First-principles data

At the DFT-HSE06 level, MnRhTe (#216) shows a magnetic moment of 1.41 μB/atom.
According to DFT-r2SCAN, Co2Pt4CuAl (010) (#8) (slab thickness = 4.1 Å) has a magnetic moment of 0.67 μB/atom.
According to BEEF-vdW, the (11-20) surface of DyCd2 (P6/mmm) (4.9 Å film) has a magnetic moment of 1.60 μB/atom.
According to DFT-PBEsol, Ti2CrCo (110) (#225) (slab thickness = 6.3 Å) has a magnetic moment of 0.44 μB/atom.
At the DFT-PBEsol level, MoFe4 (001) (#139) (slab thickness = 14.5 Å) shows a magnetic moment of 1.81 μB/atom.
At the PBEsol+SOC level, SrCuCo2F8 (010) (#65) (slab thickness = 7.2 Å) shows a magnetic moment of 0.58 μB/atom.
According to DFT-PBEsol, Cr2As (001) (#129) (slab thickness = 6.2 Å) (remark: doubtful) has a magnetic moment of 0.33 μB/atom.
At the DFT (LDA) level, NaRhF6 (Fm-3m) shows a magnetic moment of 0.25 μB/atom.